Simulation summary

compound	symmetry	system	theory	result
Cu2InAlTe4	I-4	(100) surface, 9.1 Å film	PBEsol+D3(BJ)	ionization energy 4.7 eV
Ti4MoBi	C2/m	-	PBEsol+DMFT	largest lasting moment of a d shell in the paramagnet 0.122 μB; largest instantaneous moment of a d shell 1.723 μB; mass enhancement of the quasiparticles 1.177
W2MoReS8	Imm2	-	BEEF-vdW	density of states within about 0.4 eV of the Fermi level 0.251 states/eV per atom
ScIBr	P2<sub>1</sub>/m	freestanding sheet, 2 layers	mBEEF	calculated band gap 0.0 eV